DFT results

Formula; Space group; System; Functional; Remark; Result
Si0.5Ge0.5(100)-(2×1), with one H on each dimer atom; -; "Zr atom (in Cl3Zr; bonded to 3 Cl, and to Si of the surface) of the adsorbed product of the step Si-H* + ZrCl4 → Si-ZrCl3* + HCl, coverage 0.82 per nm²"; r²SCAN on r²SCAN+rVV10 geometries; "one random arrangement of the alloy; the product may have lower forms"; Zr Bader charge (ground state) 2.08 e
monoclinic ZrO2; P21/c; Sc on Zr's site next to a vacancy of O, charge -1, on the O site with 4 Zr at 2.15 to 2.27 Å, atom: Zr with 6 O at 2.07 to 2.23 Å, 2.2 Å from the defect; r2SCAN meta-GGA; the vacancy's electrons may be shared out unevenly; "net Bader charge on Zr in the ground state 2.08 e; Bader charge difference Δq of Zr (defective minus pristine crystal) -0.58 e"
cubic Y2O3; Ia-3; Zr on Y's site next to a vacancy of O, charge -1, on the Y site with 6 O at 2.25 to 2.33 Å, atom: Zr with 5 O at 2.09 to 2.39 Å, part of the defect; r2SCAN meta-GGA; "the ground state's spin is unsure; the vacancy's electrons may be shared out unevenly"; net Bader charge on Zr in the ground state 1.60 e
bare 2×2 adatom–rest-atom reconstructed (111) face of Si; -; "Zr atom (in Cl3Zr; bonded to 3 Cl, and to 2 Si of the surface) of reacted ZrCl4 (split into Cl3Zr (on Si) and Cl (on Si)), surface coverage 0.65 nm⁻²"; r²SCAN on r²SCAN+rVV10 geometries; "the real surface's full reconstruction is left out; other products may be lower"; Zr Bader charge (ground state) 2.08 e
fluorinated wurtzite ZnO(10-10) with 11.9 F per nm²; -; "Zr atom (in Cl3Zr; bonded to 3 Cl, and to 2 F and O of the surface) of reacted ZrCl4 (split into Cl3F2Zr (with F2 from the slab, on O and Zn) and Cl (on Zn)), surface coverage 0.75 nm⁻²"; r²SCAN on r²SCAN+rVV10 geometries; "the surface is metastable, as it has a lower form; other products may be lower"; Zr Bader charge (ground state) 2.59 e
m-hafnium oxide; -; nearest-neighbor Zr_Hf–Zr_Hf pair, charge 0, atom: Zr with 7 O at 2.05 to 2.26 Å, part of the defect; r2SCAN meta-GGA; -; net Bader charge on Zr in the ground state 2.66 e
zircon (ZrSiO4); -; nearest-neighbor Vac_Zr–Vac_O pair, net charge 0 e; r2SCAN meta-GGA; -; "Bader partial charge q on one zirconium atom lying 3.6 Å from the defect center 2.74 e; Bader partial charge q on one zirconium atom lying 3.7 Å from the defect center 2.73 e; Bader partial charge q on one oxygen atom lying 5.2 Å from the defect center -1.62 e"
pristine CoSi2(111) terminated by a complete Si–Co–Si triple layer; -; Zr atom (bonded to 3 N and C, and to 3 Co of the surface) of intact adsorbed ZrCp(NMe2)3, surface coverage 0.91 nm⁻²; r²SCAN on r²SCAN+rVV10 geometries; partly dissociated, with a bond stretched by over 18%; "Zr Bader charge (ground state) 2.04 e; net Bader charge of the core-ionized zirconium atom, core-hole charge included 1.67 e; gain in QTAIM electron population of the adsorbate due to the core hole (exaggerates the charge transfer) 1.14"
HZO (HfZrO4); Pc; nearest-neighbor Sc_Hf–F_O pair, polar orthorhombic phase, alternating Hf/Zr (001) layers, charge state -2, O site coordinated by 2 Zr (2.04–2.16 Å) and 1 Hf (2.13 Å); r2SCAN meta-GGA; -; "Bader partial charge q on one zirconium atom lying 3.0 Å from the defect center 2.40 e; O Bader charge averaged over 2 atoms located 3.2 Å from the center of the defect -1.33 e; Bader partial charge q on one oxygen atom lying 3.3 Å from the defect center -1.37 e; Bader partial charge q on one oxygen atom lying 3.6 Å from the defect center -1.35 e; O Bader charge averaged over 2 atoms located 3.8 Å from the center of the defect -1.33 e; Bader partial charge q on one zirconium atom lying 5.2 Å from the defect center 2.27 e"
wurtzite aluminum nitride; -; nearest-neighbor Vac_N–Zr_Al pair, charge -2, atom: Zr with 4 N at 2.16 to 2.89 Å and 3 Al at 2.70 to 2.78 Å, part of the defect; r2SCAN meta-GGA; the vacancy's electrons may be shared out unevenly; net Bader charge on Zr in the ground state 1.19 e
Zr interstitial in hydrogenated amorphous silicon carbonitride (a-SiCN:H, 39 at.% H); -; charge q = 0, average of all cells; r2SCAN meta-GGA; the glass is a bond-switching model; "Bader charge of Zr at the start of migration 2.19 e; total magnetization at the starting point of the migration path 0.0 Bohr magnetons; closest-atom distance from Zr at the starting site for migration 1.93 Å; E_strain(IS) of the amorphous host, migration 9.22 eV"